Simulation summary

AuBaInPd in R3m, #160 was studied in r2SCAN, where its interband ε2 (0.5 eV) equals 61, its interband ε2 (0.75 eV) equals 24, its interband ε2 (1 eV) equals 19, its interband ε2 (1.25 eV) equals 17, its interband ε2 (1.5 eV) equals 9.8 and its interband ε2 (2 eV) equals 6.4.

Within r2SCAN, La2ScPd3Sn4 in P-4m2 is found to have an interband ε2 (0.5 eV) of 51, an interband ε2 (0.75 eV) of 24, an interband ε2 (1 eV) of 23, an interband ε2 (1.25 eV) of 23, an interband ε2 (1.5 eV) of 20 and an interband ε2 (2 eV) of 15.

C15H12N2O3 in P21 was studied in r²SCAN+rVV10, where its gap slope with pressure equals -54.8 meV/GPa, its calculated gap slope with log volume equals 0.60 eV, its calculated least direct gap slope with log volume equals 0.57 eV and its hydrostatic bulk modulus equals 10.9 GPa.

Within r²SCAN+U, O3SrV in P4/mbm, #127 is found to have a calculated least direct gap slope with log volume of 4.15 eV, a log moment slope with log volume of 0.78 and a hydrostatic bulk modulus of 178 GPa.

Within r2SCAN, Ga16Rh7Zr6 in Fm-3m, #225 is found to have a formation energy of -0.71 eV per atom.

Mg3Nb2O8 in C2/m was studied in r2SCAN, where its bulk modulus equals 118 GPa.

C12H10CrO6 in P21 was studied in r²SCAN+rVV10 shifted to the HSE06 gap, where its refractive index at long wavelengths equals 1.85, its electronic permittivity equals 3.42, its refractive index at 589 nm equals 1.93, its birefringence at long wavelengths equals 0.092, its birefringence at 589 nm equals 0.168 and its Abbe number equals 12.

Within r2SCAN, K4O10P2U in P4_2/nmc, #137 is found to have a bulk over shear modulus of 2.01, a longitudinal sound speed of 4.96 km/s, a transverse sound speed of 2.71 km/s, a mean sound speed of 3.03 km/s, a Debye temperature of 353 K and a minimum lattice thermal conductivity of 0.89 W/(m K).

Ag4PdSc5 in P4/mmm, #123 was studied in r2SCAN, where its plasma frequency equals 4.84 eV, its rms Fermi velocity equals 5.16 ×10⁵ m/s, its resistivity times mean free path equals 11.3 ×10⁻¹⁶ Ω m², its lowest plasma frequency equals 4.20 eV, its highest plasma frequency equals 5.13 eV and its resistivity times mean free path along best axis equals 10.1 ×10⁻¹⁶ Ω m².

Within r²SCAN+rVV10, C6H4LiNO3 in C2/c, #15 is found to have an electron mass (at 5° from c) of 2.0 m_e, an electron mass (at 5° from the normal to the bc plane) of 3.2 m_e and an electron mass (along b) of 8.6 m_e.

La3NiSn7 in Amm2 was studied in r2SCAN, where its permittivity at 633 nm (ε1) equals -1.7 and its permittivity at 633 nm (ε2) equals 21.

Within r2SCAN, B4HfNb in Immm, #71 is found to have a mean Bader charge (Hf) of 1.72 e, a mean Bader charge (Nb) of 1.37 e and a mean Bader charge (B) of -0.77 e.

half-Heusler CoSbTi was studied in r2SCAN, where its distance to the next valence band equals 0.00 eV.

Ga2Si2Zr5 in Cmce, #64 was studied in r2SCAN, where its formation energy equals -0.76 eV per atom.

CaAg3Ge2 in Immm was studied in r2SCAN, where its mean Bader basin volume (Ca) equals 13.4 Å³, its mean Bader basin volume (Ag) equals 21.2 Å³ and its mean Bader basin volume (Ge) equals 21.2 Å³.

B10Ca5O30Sn4Ti in P-1, #2 was studied in r2SCAN, where its electron density of states mass equals 12 m_e, its effective density of conduction states at 300 K equals 1.1e+21 per cm³, its distance to the next conduction band equals 0.00 eV, its hole mass equals 7.2 m_e, its hole density of states mass equals 9.6 m_e and its effective density of valence states at 300 K equals 7.5e+20 per cm³.

Cu2Li2O12S3 in C2/c, #15 was studied in r²SCAN+U, where its volume equals 11.5 Å³ per atom.

Within r2SCAN, BiNi8Sc3 in P3m1, #156 is found to have a field gradient Vzz (Bi) of -4.08 ×10²¹ V/m², a field gradient's asymmetry (Bi) of 0.00, a quadrupole coupling size (Bi) of 41.7 MHz and a highest NQR line (Bi) of 6.94 MHz.

AsGa2Pt8 in P4/mmm, #123 was studied in r2SCAN, where its nearest neighbours (Pt–As) equals 2.54 Å, its nearest neighbours (Pt–Ga) equals 2.76 Å and its nearest neighbours (Pt–Pt) equals 2.76 Å.

Within r2SCAN, BeHfS5Sr2 in Cmc2_1, #36 is found to have an electron density of states mass of 0.77 m_e, an effective density of conduction states at 300 K of 1.7e+19 per cm³, a distance to the next conduction band of 0.26 eV, a hole mass of 1.5 m_e, a hole density of states mass of 1.9 m_e and an effective density of valence states at 300 K of 6.5e+19 per cm³.

Within r2SCAN, K3Gd(BH4)6 in P21/c is found to have an elastic constant (C11) of 19.0 GPa, an elastic constant (C12) of 11.0 GPa, an elastic constant (C13) of 10.3 GPa, an elastic constant (C22) of 26.5 GPa, an elastic constant (C23) of 7.6 GPa and an elastic constant (C33) of 20.9 GPa.

Within r²SCAN+U, Mg14NiO16Zn in P4/mmm, #123 is found to have a mean Bader basin volume (Mg) of 4.5 Å³, a mean Bader basin volume (Zn) of 8.4 Å³, a mean Bader basin volume (Ni) of 8.7 Å³ and a mean Bader basin volume (O) of 13.7 Å³.

MnAu5Sb in P4/mmm was studied in r2SCAN, where its quadrupole coupling size (Sb) equals 116 MHz and its highest NQR line (Sb) equals 34.9 MHz.

Within r²SCAN+rVV10, BiSn4TeSe2 in P2/m is found to have a unscreened plasma energy of free electrons of 4.22 eV, a least unscreened plasma energy over polarisations of 4.00 eV, a lowest plasmon of 14.93 eV, a plasmonic quality −ε1/ε2 at 633 nm of 0.35, a sunlight absorbed by an opaque piece of 32 % and a daylight through a 10 nm film of 11 %.